Computed values

compound & system & theory & remark & oxygen–oxygen bond length [Å] & highest harmonic wavenumber of the defect with the host atoms frozen [1/cm] & average Bader charge of those O atoms [e] \\
\hline
amorphous InGaZnO4 (quenching rate = 270 K/ps) containing one interstitial O2 molecule & charge -1, as a superoxide ion, with O bonded to Zn at 2.13 Å, Zn at 2.30 Å, and O bonded to In at 2.22 Å, In at 2.38 Å & r²SCAN & a learned potential made the glass & 1.340 & 1073 & -0.42 \\